With DFT-PBE, we obtain for MoP2 (molybdenum diphosphide) (Cmc2_1) a mean density of states in a window of roughly ±0.2 eV centred on EF of 0.165 states/eV per atom.

Calculations on the (110) surface of Co (Fm-3m) (9.8 Å film) with DFT-PBEsol yield a mean density of states in a window of roughly ±0.2 eV centred on EF of 1.119 states/eV per atom, a degree of spin polarisation around EF of -74.65 % and a maximum local spin moment of 1.820 Bohr magnetons.

Calculations on a sheet of GeBi2Te4 (R3m) (2 layers) with DFT (LDA) yield a cleavage energy of 0.4 J/m2.

Calculations on a (100)-oriented FeB-type hafnium monosilicide surface (Pnma) (6.8 Å thick layer) with DFT-PBEsol yield a mean density of states in a window of roughly ±0.2 eV centred on EF of 0.471 states/eV per atom.

Calculations on a neutral C vacancy (V_C) (site 4 of 5) in SnSi4C5 (P3m1) (calculated in a cell of 30 atoms) with BLYP yield a calculated largest spacing between adjacent energy levels near the Fermi level of 0.234 eV and a calculated electronic gap between occupied and empty levels of 0.000 eV.

With HSE06@PBE, we obtain for a (100)-oriented YZnAsO surface (P4/nmm) (7.9 Å thick layer) a CBM depth below vacuum of 2.5 eV.

Calculations on HfZr3O8 (Amm2) with DFT-PBEsol yield an average high-frequency dielectric constant of 5.481 and a polarization-averaged long-wavelength refractive index of 2.341.

Calculations on the (11-20) surface of RuPdSi4 (R-3m) (6.0 Å film) with DFT-PBEsol yield a mean density of states in a window of roughly ±0.2 eV centred on EF of 0.429 states/eV per atom.

With HSE06@PBE, we obtain for Mg2SnSiN4 (Pc) a calculated band gap of 3.6 eV.

Calculations on the (0001) surface of Mn3Sn (P63/mmc) (6.4 Å film) with DFT-PBEsol yield a vacuum work function of 4.5 eV.

With DFT-r2SCAN, we obtain for Sr2TiNbO6 (P4/mmm) a mean density of states in a window of roughly ±0.4 eV centred on EF of 0.201 states/eV per atom.

With PET-OMat-S (machine-learned potential), we obtain for a neutral Te vacancy (V_Te) in NiTeSe (P3m1) (27-atom cell, chemical potentials of the pure elements) (remark: doubtful: it includes the strain energy of another functional's geometry) a formation energy E_f of 0.8 eV.

Calculations on Al3Nb3N8 (Pm) with rev-vdW-DF2 yield a ΔHf of -1.1 eV atom⁻¹.

Calculations on Fe substituting for Ti in BaPbTi2O6 (Imm2) (25% Fe) with DFT-PBE yield a calculated largest spacing between adjacent energy levels near the Fermi level of 0.535 eV and a calculated electronic gap between occupied and empty levels of 0.000 eV.

Calculations on a (001)-oriented B19 MoPt surface (4.9 Å thick layer) with DFT (LDA) yield a ⟨dNN⟩ of 2.678 Å, an extent of the slab's atomic coordinates along the surface normal of 2.967 Å and a shortest interatomic distance d_min of 2.678 Å.

With DFT-PBEsol, we obtain for Fe incorporated on the Ru sublattice (Fe_Ru) in CsCl-type ruthenium monoaluminide (1 out of 16) an energy of substitution of 0.4 eV.

With DFT-r2SCAN, we obtain for S substituting for C in Zr2AlC MAX phase (P63/mmc) (1 in 8) a length of lattice vector a of 3.351 Å, a unit cell dimension c of 14.52 Å, a ⟨d⟩ from the doped site to its 6 NNs of 2.445 Å and a volumetric strain based on volume per atom of 1.428 %.

With DFT (LDA), we obtain for a (11-20)-oriented MgZnO2 surface (R-3m) (4.6 Å thick layer) a CBM depth below vacuum of 4.2 eV.

Calculations on the (100) surface of In5PAs4 (I-4m2) (4.3 Å film) with DFT-PBEsol yield an E_surf of 0.5 J/m2.

Calculations on CoRhAl2 (P4/mmm) with r²SCAN+rVV10 yield a magnetization M of 0.1 Bohr magnetons per atom.

With DFT (LDA), we obtain for Fe incorporated on the Co sublattice (Fe_Co) in Heusler MnCo2Si (Fm-3m) (doped with 12.5% iron) a length of lattice vector a of 5.507 Å, a ⟨d⟩ from the doped site to its 8 NNs of 2.380 Å and a volumetric strain based on volume per atom of -0.343 %.

With DFT-PBE, we obtain for Cr substituting for Mn (site 2 of 2) in MnZnSe2 (R3m) (12.5% Cr) a length of lattice vector a of 4.078 Å, a unit cell dimension c of 40.42 Å, a ⟨d⟩ from the doped site to its 4 NNs of 2.511 Å and a volumetric strain based on volume per atom of -1.878 %.

Calculations on the (001) surface of Pt2Mo-type VNi2 (Immm) (11.3 Å film) with optB86b-vdW (remark: doubtful: it includes the strain energy of another functional's geometry) yield an E_surf of 3.0 J/m2.

Calculations on LaBi2FeO6 (R3) with WC yield a maximum local spin moment of 3.951 Bohr magnetons.

With DFT-r2SCAN, we obtain for the (001) facet of RuO2 (ruthenia) (P4_2/mnm) (6.2 Å thick layer) a mean density of states in a window of roughly ±0.2 eV centred on EF of 0.561 states/eV per atom.

With DFT-PBEsol, we obtain for Mg2AsCl (P3m1) (under -1.2% of biaxial strain in the (0001) plane (on the ordered crystal's own axes)) a length of lattice vector a of 3.984 Å and a unit cell dimension c of 6.536 Å.

With WC, we obtain for a (010)-oriented TiSi2-type titanium digermanide surface (10.7 Å thick layer) (remark: doubtful: it includes the strain energy of another functional's geometry) an E_surf of 1.5 J/m2.

With DFT-PBE, we obtain for a neutral In vacancy (V_In) (site 1 of 2) in In2Ga3AlSb6 (P3m1) (calculated in a cell of 36 atoms) a mean outward NN displacement Δr around the defect of -0.489 Å and a greatest distance moved by any host atom of 0.554 Å.

With rev-vdW-DF2, we obtain for W3MoS5Te2Se (Pm) a calculated band gap of 0.9 eV.

With PET-OMat-S+D3(BJ) (machine-learned potential), we obtain for a 2D sheet of rhombohedral antimony(III) iodide (R-3) (1 monolayer) a cleavage energy of 0.2 J/m2.

With r²SCAN+rVV10, we obtain for As incorporated on the O sublattice (As_O) (6-fold site) in BaSrTi2O6 (BST 50/50) (R3m) (1 out of 18) an energy of substitution of 8.2 eV.

With DFT-PBE, we obtain for BaSrAg4O4 (I-4m2) (remark: doubtful: it includes the strain energy of another functional's geometry) an energy relative to the composition-weighted average of BaAg2O2 and SrAg2O2 in their I41/amd forms of 4.635 meV/atom.